Computed values

According to HSE06 on r2SCAN geometries, ruthenium interstitial in amorphous Si₄O₅N₂ (mean over cells' lowest sites) (remark: not checked against measurements; a learned potential made the glass; inside a band) has a charge-state transition level (+2/+3) referenced to the VBM of -0.12 eV.
According to DD-r2SCAN, Hᵢ in HZO (space group Pc) (net spin 0 μB at charge +1 and 1 μB at charge 0) (remark: one charge is never the lowest (negative U)) has a charge-state transition level (0/+1) referenced to the VBM of 5.66 eV and a charge-state transition level (0/+1) under the CBM of 0.67 eV.